Calculated properties

At the GGA-PBEsol level, the Pd-Au-Al compound Pd5Au4Al (Cmmm, #65) shows a bulk elastic modulus of 187 GPa. At the r²SCAN level, BaThP2 (barium thorium phosphide) (R-3m, #166) shows a bulk elastic modulus of 67 GPa. According to r²SCAN, In7TlTe8Se4 (P1, #1) has a bulk elastic modulus of 20 GPa. At the r²SCAN level, BeAl2SnN4 (Pmc21) shows a bulk elastic modulus of 188 GPa. At the r²SCAN level, the Mn-Co-Au-Sn compound Mn8Co15AuSn8 (F-43m, #216) shows a bulk elastic modulus of 168 GPa. According to GGA-PBEsol, ordered Hf0.5Zr0.5Ni3 (Fm-3m, #225) has a bulk elastic modulus of 196 GPa. At the r²SCAN level, Pa2Pt2Y2Ce7O24 (Imm2, #44) shows a bulk elastic modulus of 186 GPa. According to r²SCAN, L12 Au3Ag (Pm-3m, #221) has a bulk elastic modulus of 140 GPa. According to r²SCAN, Ni3In6Te (nickel indium telluride) (Fmm2, #42) has a bulk elastic modulus of 84 GPa. At the r²SCAN level, W7Tc5Zn2Si22 (tungsten technetium zinc silicide) (P4/mmm, #123) shows a bulk elastic modulus of 228 GPa. According to r²SCAN+rVV10, Al5HgMg2BiTe9 (P1, #1) has a bulk elastic modulus of 32 GPa. At the r²SCAN level, Sc2ZrN3 (scandium zirconium nitride) (Immm, #71) shows a bulk elastic modulus of 231 GPa. According to r²SCAN, Li3YN2 (lithium yttrium nitride) (Ia-3, #206) has a bulk elastic modulus of 86 GPa. According to r²SCAN+rVV10, the Cs-Rb-Ni-In compound CsRbNi9In11 (R3m, #160) has a bulk elastic modulus of 37 GPa. According to r²SCAN, W2BiSe3SBr2Cl (P-1, #2) has a bulk elastic modulus of 23 GPa. At the r²SCAN+rVV10 level, half-Heusler PdYSb (F-43m, #216) shows a bulk elastic modulus of 99 GPa.